Calculated properties

(NF3)2·HF (C2); r2SCAN+rVV10; density ρ 2.13 g cm⁻³; decomposition energy (negative if stable) 38 meV per atom; cohesive energy of the solid 2.57 eV/atom
MnTa (Pm-3m); DFT-r2SCAN; modulus of rigidity 129 GPa; modulus of elasticity 332 GPa
Au3Cr7O12 (P63/mcm); r2SCAN+U (remark: the magnetic order is undecided); maximum atomic magnetic moment μ_max 2.44 μ_B; μ_0M_s 0.00 T; lowest energy among non-FM spin configurations, referenced to FM -48 meV per magnetic atom
C4CaW4(1 0 0) (I4/m); DFT-PBEsol; specific surface energy 2.36 J/m^2
SeTe2(1 1 0) (C2); DFT-r2SCAN; specific surface energy 0.11 J/m^2
Au3Ge5P6 (I-43m); DFT-HSE06; calculated direct gap E_g^dir 0.86 eV
GeSbTe4Y (P2_1/m); DFT-r2SCAN; volume 33.3 Å³ per atom
Bi3Cr4O12Y (Pm); a learned potential, at 300 K with vibrations, on a structure that the potential relaxed and DFT didn't; V(300 K) from an ML potential including phonons 11.45 Å³ per atom
AgAs4GaGeSi (I-4); DFT-r2SCAN; modulus of rigidity 38 GPa; modulus of elasticity 96 GPa
Ta7Co8AlGe8 (F-43m); DFT-r2SCAN; net magnetic moment μ 0.07 μB/atom
KHg2F6 (R32); DFT-PBEsol; net magnetic moment μ 0.00 μB/atom
Ga2Mg2O5 (C2/m); DFT-r2SCAN; density ρ 4.93 g cm⁻³; decomposition energy (negative if stable) 46 meV per atom; cohesive energy of the solid 5.06 eV/atom
K2CdSnTeSeS2 (Cm); DFT-HSE06; net magnetic moment μ 0.00 μB/atom
Cd2Se3Zn (Imm2); phonons at Γ and the response to a field (r2SCAN+rVV10); zero-frequency dielectric constant ε(0) given to AMSET 9.8; effective energy of the polar optical phonons 27 meV
LiNbO3-type zinc metatitanate (R3c); DFT-r2SCAN; clamped-ion dielectric permittivity ε(∞) 5.52; frequency of the lowest Γ-point optical mode 127 cm⁻¹; highest Γ-point phonon frequency including LO–TO splitting 791 cm⁻¹
Ge2O6Ti (Cmmm); DFT-r2SCAN; net magnetic moment μ 0.00 μB/atom